Calculated properties

r2SCAN predicts that alpha-Sn2P2O7 has a mean voltage with Li down to 1.5 V of 2.59 V, a capacity for Li down to 1.5 V of 342 mAh/g, a change of volume with Li down to 1.5 V of 23 % and a share of the capacity that fully reducing Sn could supply of 76 %.

r2SCAN predicts that La3BiO7 (space group Cmcm) has a mean voltage with Li down to 1.5 V of 2.05 V, a capacity for Li down to 1.5 V of 182 mAh/g, a change of volume with Li down to 1.5 V of 25 % and a share of the capacity that fully reducing Bi could supply of 100 %.

r2SCAN predicts that La3BiO6 (space group R-3) has a mean voltage with Li down to 1.5 V of 1.81 V, a capacity for Li down to 1.5 V of 111 mAh/g, a change of volume with Li down to 1.5 V of 8 % and a share of the capacity that fully reducing Bi could supply of 100 %.

r2SCAN gives Ba2Bi2O5 (space group P2_1/c) a mean voltage with Li down to 1.5 V of 1.68 V, a capacity for Li down to 1.5 V of 208 mAh/g, a change of volume with Li down to 1.5 V of 35 % and a share of the capacity that fully reducing Bi could supply of 100 %.